We ran MACE-MPA-0 (machine-learned potential) on Te<sub>2</sub>SiO<sub>6</sub> (P2<sub>1</sub>/c) and found that its ΔH<sub>f</sub> is -1.74 eV/atom.